Simulation summary

amorphous InGaZnO4 of low density (5.53 g/cm³), In atom (bonded to 6 O; 3.85 Å from the defect) at an O vacancy holding one H (charge -1; as H on metal; the missing O was bonded to 1 In and 2 Ga; nearest metals Ga at 1.6 Å, In at 2.3 Å, Ga at 2.6 Å, Zn at 3.5 Å and Ga at 3.5 Å); r²SCAN (remark: not checked against measurements; a learned potential made the glass; metals trap two of the electrons, and in HSE06 such forms are almost never as stable as charge +1; includes a lasting rearrangement of the glass; without the cell's charged background, about 0.2 eV higher per unit of positive charge; with the core hole its sign may differ); initial-state In 1s binding-energy shift (relative to its element's mean in the defect-free film): -0.10 eV; initial-state In 1s binding-energy shift (relative to the same atom without the defect): 0.00 eV